- MnLiCsTe2 in No. 119: r2SCAN + SOC orbital moment per Mn atom (M ∥ c) 0.037 μB, m_orb(Mn) for M ∥ [1 −1 0] 0.029 μB